{"formula": "V_O–2H complex near the interface of a-SiO2 on a-InGaZnO4", "case": "0.3 Å into the a-SiO2 from interface 1", "xc": "r2SCAN meta-GGA", "remark": "one site in one model; a nearby site is lower; a lower state of another sort isn't counted; the passivant doesn't stay bonded at the defect; its depth differs with its charge; not checked against measurements", "binding energy (positive if bound) relative to 2 separate atoms of interstitial H 4.1 Å into the amorphous SiO2 (Fermi level at the VBM of amorphous InGaZnO4) [eV]": 0.34}